Computed values

## N2 Ni3 Si4 Sr2 Zn1 [C222, #21]
DFT-LDA results
remark: doubtful: it includes the strain energy of another functional's geometry
E_f: -0.90 eV per atom

## AgTaPt₂ intermetallic [Pmm2, #25]
r2SCAN meta-GGA results
E_f: -0.34 eV per atom

## Rb3TeH [Pm-3m]
DFT (PBEsol) results
E_f: -0.67 eV per atom

## Ga4Bi2AsSb [P3m1]
DFT (PBEsol) results
E_f: -0.02 eV per atom

## ZrCuGaAl intermetallic [Pmmm, #47]
HSE06 hybrid DFT results
remark: doubtful: it includes the strain energy of another functional's geometry
E_f: -0.50 eV per atom

## tantalum cadmium carbide Ta₂CdC [P6₃/mmc, #194]
DFT (PBEsol) results
E_f: -0.40 eV per atom

## Ca₂Rh₃Cu intermetallic [R3̄m, #166]
DFT (PBEsol) results
E_f: -0.34 eV per atom

## SrMgIn2 [Fm-3m]
optPBE-vdW results
E_f: -0.31 eV per atom

## S3 Sb1 Tl3 [Cm, #8]
optB86b-vdW results
remark: doubtful: it includes the strain energy of another functional's geometry
E_f: 0.01 eV per atom

## strontium cadmium tin oxide SrCdSn₂O₆ [R3, #146]
r2SCAN+D3(BJ) results
remark: doubtful: it includes the strain energy of another functional's geometry
E_f: -2.14 eV per atom

## calcium lanthanum nickel arsenide CaLaNi₂As₂ [P3̄m1, #164]
MS1 results
remark: doubtful: it includes the strain energy of another functional's geometry
E_f: -0.95 eV per atom

## C1 N2 Rb2 [C2/m, #12]
DFT-LDA results
remark: doubtful: it includes the strain energy of another functional's geometry
E_f: -0.61 eV per atom